{"formula": "monoclinic Bi4Sb2Te9", "sg": "#8", "case": "free-standing 2D crystal, 2 monolayers", "xc": "r²SCAN+D4", "remark": "doubtful", "E_vac − E_CBM [eV]": 4.25}
{"formula": "rhombohedral AlBAs2", "sg": "#160", "case": "(11-20) facet, thickness t = 12.8 Å", "xc": "GGA-PBE", "calculated Eg^dir [eV]": 0.761}